Calculated properties

When antifluorite Li2S (space group #225) is calculated with LDA+SOC, the hole mass (harmonic mean over directions) is 0.679 m_e. We ran PBEsol on BSb (space group F-43m) and found that its bulk modulus is 106 GPa. We ran PBE on body-centered cubic K (-0.8% equibiaxial strain in (110)) and found that its density of states within about 0.2 eV of the Fermi level is 0.654 states/eV per atom, its mean Fermi velocity is 9.042 10⁵ m/s, its Drude plasma energy (mean over directions) is 4.631 eV, its resistivity times mean free path, ρλ (mean over directions) is 20.34 10⁻¹⁶ Ω m², its energy relative to the unstrained cell is 0.253 meV/atom and its mean in-plane stress, positive in tension is -0.090 GPa. When unstrained K (bcc, Im-3m) is measured, the plasma energy is 3.72 eV (optical). When monoclinic tantalum arsenide (TaAs2) (space group #12) is calculated with PBEsol, the mean distance from the Ta site to its 11 nearest neighbours is 2.839 Å. When cubic calcium fluoride (CaF2) (space group #225) (P = 10 GPa) is calculated with PBEsol, the lattice constant a is 5.262 Å, the density is 3.559 g/cm³, the mean distance to the nearest neighbour is 2.279 Å, the shortest distance from Ca to its first shell of neighbours is 2.279 Å, the longest distance from Ca to its first shell of neighbours is 2.279 Å and the change in volume is -8.825 %. In the lab, CaF2 (Fm-3m) at ambient pressure shows a = 5.45 Å. In the lab, CaF2 (fluorite, Fm-3m) at ambient pressure shows a density of 3.2 g/cm³ (colorless). When trigonal Al3P2As (space group #156) is calculated with PET-OMAD-S (machine-learned potential), the bulk modulus is 78 GPa. We ran rSCAN on zincblende SiC (+1% strain applied along the [110] axis) (remark: doubtful: the result may have an error that comes from the set-up or the analysis) and found that its mean electron mass is 0.30 electron masses. Experiment gives unstrained SiC (cubic, F-43m) an electron mass of 0.345 m_e (average mass at X valley). When tetragonal titanium molybdenum silicide (TiMoSi) (space group #109) is calculated with PET-OMat-S (machine-learned potential), the volume is 16.3 Å³ per atom.